First-principles data

half-Heusler TiPtGe (F-43m), +2.4% uniaxial strain along [001] | DFT (PBEsol) | lowest optical phonon at the zone centre (negative if imaginary): 193.8 cm⁻¹
In2B2P3As (Pmm2), +1.5% biaxial strain in the (100) plane | PET-OMat-S (machine-learned potential) | volume: 18.9 Å³ per atom
Co2Ni2SiGe (P3m1) | DFT (PBE) | formation energy: -0.31 eV per atom
MgZnO2 (P3m1) | SevenNet-l3i5 (machine-learned potential) | energy relative to the Cm structure: -0.92 meV/atom